Computed values

* Au₃VSe₄ (space group P-43m, #215): PBEsol V/N 26.6 Å³ per atom